DFT results

Y₂Pt₃CuGe₄ (space group No. 115) / r²SCAN / electrons per atom (filled shells, Y 4d): 2.1 / band centre from the Fermi level (filled shells, Y 4d): -2.65 eV / electrons per atom (filled shells, Pt 5d): 9.0 / band centre from the Fermi level (filled shells, Pt 5d): -4.14 eV / electrons per atom (filled shells, Cu 3d): 9.7 / band centre from the Fermi level (filled shells, Cu 3d): -3.25 eV
Cr₃O₈ (space group No. 58) / r²SCAN+U / electrons per atom (filled shells, Cr 3d): 3.9 / band centre from the valence band top (filled shells, Cr 3d): -4.08 eV / electrons per atom (filled shells, O 2p): 4.6 / band centre from the valence band top (filled shells, O 2p): -3.00 eV
MnNbS₄ (space group No. 12) / r²SCAN+rVV10 / electrons per atom (filled shells, Mn 3d): 5.3 / band centre from the Fermi level (filled shells, Mn 3d): -3.76 eV / electrons per atom (filled shells, Nb 4d): 3.8 / electrons per atom (filled shells, S 3p): 4.5 / band centre from the Fermi level (filled shells, S 3p): -3.47 eV
Ca₂Cu₂In (space group No. 65) / r²SCAN / electrons per atom (filled shells, Cu 3d): 9.8 / band centre from the Fermi level (filled shells, Cu 3d): -2.99 eV / electrons per atom (filled shells, In 5s): 1.6 / band centre from the Fermi level (filled shells, In 5s): -5.26 eV / electrons per atom (filled shells, In 5p): 2.9 / band centre from the Fermi level (filled shells, In 5p): -1.60 eV
HfMn₄Al₈ (space group No. 139) / r²SCAN / electrons per atom (filled shells, Hf 5d): 3.1 / band centre from the Fermi level (filled shells, Hf 5d): -2.28 eV / electrons per atom (filled shells, Mn 3d): 5.9 / band centre from the Fermi level (filled shells, Mn 3d): -2.18 eV / electrons per atom (filled shells, Al 3p): 2.3 / band centre from the Fermi level (filled shells, Al 3p): -3.75 eV
Ti₈Ga₄C₃N (space group No. 164) / r²SCAN / electrons per atom (filled shells, C 2p): 3.3 / band centre from the Fermi level (filled shells, C 2p): -3.45 eV / electrons per atom (filled shells, N 2p): 4.1 / band centre from the Fermi level (filled shells, N 2p): -5.66 eV
Rb6AlP3 (space group P21/m) / r²SCAN+rVV10 / electrons per atom (filled shells, Rb 4p): 6.0 / band centre from the valence band top (filled shells, Rb 4p): -12.40 eV / electrons per atom (filled shells, Al 3p): 2.0 / electrons per atom (filled shells, P 3p): 4.6 / band centre from the valence band top (filled shells, P 3p): -1.08 eV
manganese metastannate (space group No. 62) / r²SCAN+U / electrons per atom (filled shells, Mn 3d): 5.2 / band centre from the valence band top (filled shells, Mn 3d): -2.14 eV / electrons per atom (filled shells, Sn 5s): 0.6 / band centre from the valence band top (filled shells, Sn 5s): -7.32 eV / electrons per atom (filled shells, Sn 5p): 0.9 / band centre from the valence band top (filled shells, Sn 5p): -4.82 eV
Y₂MgCu₄Ga₃ (space group No. 115) / r²SCAN / electrons per atom (filled shells, Ga 4p): 2.8 / band centre from the Fermi level (filled shells, Ga 4p): -2.55 eV
full-Heusler MgPd₂Sb / r²SCAN / electrons per atom (filled shells, Pd 4d): 9.5 / band centre from the Fermi level (filled shells, Pd 4d): -3.34 eV / electrons per atom (filled shells, Sb 5s): 1.6 / band centre from the Fermi level (filled shells, Sb 5s): -10.14 eV / electrons per atom (filled shells, Sb 5p): 3.8 / band centre from the Fermi level (filled shells, Sb 5p): -4.22 eV
EuYbPd2Pb4 (space group Amm2) / r²SCAN / electrons per atom (filled shells, Eu 5d): 1.6 / band centre from the Fermi level (filled shells, Eu 5d): -3.15 eV / electrons per atom (filled shells, Eu 4f): 6.9 / band centre from the Fermi level (filled shells, Eu 4f): -0.37 eV / electrons per atom (filled shells, Yb 5d): 1.6 / band centre from the Fermi level (filled shells, Yb 5d): -3.88 eV
Sr₆RhCu (space group No. 163) / r²SCAN / electrons per atom (filled shells, Rh 4d): 9.2 / band centre from the Fermi level (filled shells, Rh 4d): -1.77 eV / electrons per atom (filled shells, Cu 3d): 9.9 / band centre from the Fermi level (filled shells, Cu 3d): -2.95 eV